Calculated properties

Q: What does r2SCAN+rVV10 give for wurtzite GaN doped with 8.33% Yb on the cation sites (stress-free, single Ga44Yb4N48 special quasirandom structure, lowest-barrier path found without constraints for polarization reversal in 48 formula units) (remark: not checked against measurements)?
A: The activation barrier for ferroelectric switching is 104.2 meV per formula unit.

Task: estimate the HSE06 on r2SCAN+rVV10 geometries result for polar orthorhombic HfO2 (space group 29) with cation-site In at 12.5% and compensating O vacancies on 3.12% of the O sublattice (stress-free, single Hf28In4O62 special quasirandom structure, lowest-barrier path found without constraints for polarization reversal in 32 formula units) (remark: not checked against measurements; the saddle is unconfirmed; may be too low).
Answer: activation barrier for ferroelectric switching 41.9 meV per formula unit

Q: What does r²SCAN give for wurtzite GaN with Zn on 4.17% of the cation sites and Nb on 2.08% of the cation sites (stress-free, one quasi-random Ga45Zn2NbN48 cell, uniform polarization reversal through the layered hexagonal structure) (remark: not checked against measurements)?
A: The activation barrier for ferroelectric switching is 447.6 meV per formula unit, the relative energy of the reversed state (initial state = 0, dopants not redistributed) is 0.7 meV per formula unit and the P_s = ΔP/2 along the c axis is 132.4 μC/cm².

Task: estimate the HSE06 on r2SCAN+rVV10 geometries result for polar orthorhombic (Pca21) HfO2 ((011) film at -1% biaxial strain, lowest unconstrained path found for polarization reversal in 32 formula units) (remark: not checked against measurements).
Answer: activation barrier for ferroelectric switching 33.4 meV per formula unit